Simulation summary

We ran DFT-r2SCAN on Pd migration by the interstitial mechanism in hexagonal La2O3 (space group P-3m1) (path: the lowest for long-range travel within one plane, charge 0) (remark: a rival form or path lies close; not checked against measurements) and found that its activation volume for migration (positive when the barrier increases with pressure) is -4.3 Å³, its strain derivative of the migration barrier for biaxial strain in the (001) plane (tensile positive) is 19 meV/%, its smallest signed change in migration barrier per unit tensile strain over all orientations, uniaxial stress along [100] is -12 meV/% and its max. dE_m/dε over orientations (uniaxial stress ∥ [100], tensile ε > 0) is 35 meV/%.
We ran DFT-HSE06 on chromium interstitial migration in wurtzite beryllium monoxide (path: the lowest for long-range travel within one plane, charge +3) (remark: a rival form or path lies close; not checked against measurements) and found that its activation volume for migration (positive when the barrier increases with pressure) is -0.8 Å³.
When migration of the Cl_O–V_O pair in rutile germanium(IV) oxide (space group P4_2/mnm, no. 136) (path: the lowest for long-range travel, charge +3) is calculated with DFT-PBEsol (remark: the pair may not be bound; a rival form or path lies close; not checked against measurements), the activation volume for migration (positive when the barrier increases with pressure) is 1.7 Å³, the strain derivative of the migration barrier for biaxial strain in the (001) plane (tensile positive) is -16 meV/%, the smallest signed change in migration barrier per unit tensile strain over all orientations, uniaxial stress along [100] is -38 meV/% and the max. dE_m/dε over orientations (uniaxial stress ∥ [100], tensile ε > 0) is 30 meV/%.
We ran DFT-r2SCAN on migration of the Ge_Si–V_Si pair in zincblende carborundum (path: the lowest for long-range travel, charge -1) (remark: a change of spin could lower the barrier; a rival form or path lies close; not checked against measurements) and found that its activation volume for migration (positive when the barrier increases with pressure) is -0.1 Å³, its minimum ∂E_m/∂ε_biax over orientations, (001) plane, tensile strain positive is -80 meV/%, its maximum ∂E_m/∂ε_biax over orientations, (001) plane, tensile strain positive is 146 meV/%, its smallest signed change in migration barrier per unit tensile strain over all orientations, uniaxial stress along [110] is -43 meV/% and its max. dE_m/dε over orientations (uniaxial stress ∥ [110], tensile ε > 0) is 132 meV/%.
When S migration by the vacancy mechanism in HfO2 (space group Pca21) (path: the lowest for long-range travel along one line, on O's site, paired with a vacancy of O, charge 0) is calculated with DFT-HSE06 (remark: a rival form or path lies close; not checked against measurements), the activation volume for migration (positive when the barrier increases with pressure) is 12.0 Å³, the strain derivative of the migration barrier for biaxial strain in the (001) plane (tensile positive) is -117 meV/% and the dE_m/dε (uniaxial stress ∥ [100], tensile ε > 0) is -21 meV/%.
When Nb migration by the vacancy mechanism in Ag (space group Fm-3m) (path: the lowest for long-range travel, on Ag's site, paired with a vacancy of Ag) is calculated with DFT-PBEsol (remark: a rival form or path lies close; this method missed its lab check), the activation volume for migration (positive when the barrier increases with pressure) is 1.8 Å³, the minimum ∂E_m/∂ε_biax over orientations, (111) plane, tensile strain positive is -30 meV/%, the maximum ∂E_m/∂ε_biax over orientations, (111) plane, tensile strain positive is 0 meV/%, the smallest signed change in migration barrier per unit tensile strain over all orientations, uniaxial stress along [100] is -73 meV/% and the max. dE_m/dε over orientations (uniaxial stress ∥ [100], tensile ε > 0) is 34 meV/%.
When gold interstitial migration in cubic yttrium sesquioxide (path: the lowest for long-range travel, charge -1) is calculated with DFT-HSE06 (remark: a rival form or path lies close; not checked against measurements), the activation volume for migration (positive when the barrier increases with pressure) is -3.1 Å³, the minimum ∂E_m/∂ε_biax over orientations, (001) plane, tensile strain positive is -31 meV/%, the maximum ∂E_m/∂ε_biax over orientations, (001) plane, tensile strain positive is 144 meV/%, the smallest signed change in migration barrier per unit tensile strain over all orientations, uniaxial stress along [110] is -65 meV/% and the max. dE_m/dε over orientations (uniaxial stress ∥ [110], tensile ε > 0) is 88 meV/%.
We ran DFT-PBEsol on migration of the Se_As–V_As pair in cubic gallium monoarsenide (path: the lowest for long-range travel, charge -2) (remark: a rival form or path lies close; the same calculation in r2SCAN missed its lab check) and found that its activation volume for migration (positive when the barrier increases with pressure) is -9.7 Å³, its minimum ∂E_m/∂ε_biax over orientations, (001) plane, tensile strain positive is -35 meV/%, its maximum ∂E_m/∂ε_biax over orientations, (001) plane, tensile strain positive is 120 meV/%, its smallest signed change in migration barrier per unit tensile strain over all orientations, uniaxial stress along [110] is -92 meV/% and its max. dE_m/dε over orientations (uniaxial stress ∥ [110], tensile ε > 0) is 142 meV/%.
When Y migration by the vacancy mechanism in zinc-blende InP (space group F-43m) (path: the lowest for long-range travel, on In's site, paired with a vacancy of In, charge -3) is calculated with DFT-PBEsol (remark: a rival form or path lies close; the same calculation in r2SCAN missed its lab check), the activation volume for migration (positive when the barrier increases with pressure) is -0.1 Å³, the minimum ∂E_m/∂ε_biax over orientations, (001) plane, tensile strain positive is -42 meV/%, the maximum ∂E_m/∂ε_biax over orientations, (001) plane, tensile strain positive is 71 meV/%, the smallest signed change in migration barrier per unit tensile strain over all orientations, uniaxial stress along [110] is -28 meV/% and the max. dE_m/dε over orientations (uniaxial stress ∥ [110], tensile ε > 0) is 71 meV/%.
When F migration by the vacancy mechanism in BN (space group F-43m) (path: the lowest for long-range travel, on N's site, paired with a vacancy of N, charge +3) is calculated with DFT-HSE06 (remark: the pair may not be bound; a rival form or path lies close; not checked against measurements), the activation volume for migration (positive when the barrier increases with pressure) is 3.3 Å³, the minimum ∂E_m/∂ε_biax over orientations, (001) plane, tensile strain positive is -371 meV/%, the maximum ∂E_m/∂ε_biax over orientations, (001) plane, tensile strain positive is 46 meV/%, the smallest signed change in migration barrier per unit tensile strain over all orientations, uniaxial stress along [110] is -365 meV/% and the max. dE_m/dε over orientations (uniaxial stress ∥ [110], tensile ε > 0) is 47 meV/%.
When Ta migration by the interstitial mechanism in alpha-Al2O3 (space group R-3c) (path: the lowest for long-range travel along one line, charge +2) is calculated with DFT-PBEsol (remark: a rival form or path lies close; not checked against measurements), the activation volume for migration (positive when the barrier increases with pressure) is 2.1 Å³.
When Al migration by the vacancy mechanism in Pt (space group Fm-3m) (path: the lowest for long-range travel, on Pt's site, paired with a vacancy of Pt) is calculated with RPBE (remark: the same calculation in PBEsol missed its lab check), the activation volume for migration (positive when the barrier increases with pressure) is 2.5 Å³, the minimum ∂E_m/∂ε_biax over orientations, (111) plane, tensile strain positive is -48 meV/%, the maximum ∂E_m/∂ε_biax over orientations, (111) plane, tensile strain positive is -17 meV/%, the smallest signed change in migration barrier per unit tensile strain over all orientations, uniaxial stress along [100] is -63 meV/% and the max. dE_m/dε over orientations (uniaxial stress ∥ [100], tensile ε > 0) is 22 meV/%.
We ran DFT-PBEsol on zirconium interstitial migration in hafnium(IV) silicate (space group I4_1/amd, no. 141) (path: the lowest for long-range travel along one line, charge +4) (remark: a rival form or path lies close; not checked against measurements) and found that its activation volume for migration (positive when the barrier increases with pressure) is 1.4 Å³, its strain derivative of the migration barrier for biaxial strain in the (001) plane (tensile positive) is -282 meV/% and its dE_m/dε (uniaxial stress ∥ [100], tensile ε > 0) is -133 meV/%.
We ran DFT-HSE06 on molybdenum interstitial migration in carbon (space group Fd-3m, no. 227) (path: the lowest for long-range travel, charge 0) (remark: the same calculation in r2SCAN missed its lab check) and found that its activation volume for migration (positive when the barrier increases with pressure) is 1.4 Å³, its minimum ∂E_m/∂ε_biax over orientations, (001) plane, tensile strain positive is -325 meV/%, its maximum ∂E_m/∂ε_biax over orientations, (001) plane, tensile strain positive is 61 meV/%, its smallest signed change in migration barrier per unit tensile strain over all orientations, uniaxial stress along [110] is -305 meV/% and its max. dE_m/dε over orientations (uniaxial stress ∥ [110], tensile ε > 0) is 158 meV/%.
We ran RPBE on migration of the Pt_Co–V_Co pair in hcp cobalt metal (path: the lowest for long-range travel) (remark: a rival form or path lies close; this method missed its lab check) and found that its activation volume for migration (positive when the barrier increases with pressure) is 0.9 Å³, its strain derivative of the migration barrier for biaxial strain in the (001) plane (tensile positive) is -74 meV/%, its smallest signed change in migration barrier per unit tensile strain over all orientations, uniaxial stress along [100] is -42 meV/% and its max. dE_m/dε over orientations (uniaxial stress ∥ [100], tensile ε > 0) is 21 meV/%.
We ran DFT-r2SCAN on migration of the Sn_Zn–V_Zn pair in zincblende zinc monosulfide (space group F-43m, no. 216) (path: the lowest for long-range travel, charge 0) (remark: a rival form or path lies close; not checked against measurements) and found that its activation volume for migration (positive when the barrier increases with pressure) is 4.3 Å³, its minimum ∂E_m/∂ε_biax over orientations, (001) plane, tensile strain positive is -45 meV/%, its maximum ∂E_m/∂ε_biax over orientations, (001) plane, tensile strain positive is 38 meV/%, its smallest signed change in migration barrier per unit tensile strain over all orientations, uniaxial stress along [110] is -25 meV/% and its max. dE_m/dε over orientations (uniaxial stress ∥ [110], tensile ε > 0) is 41 meV/%.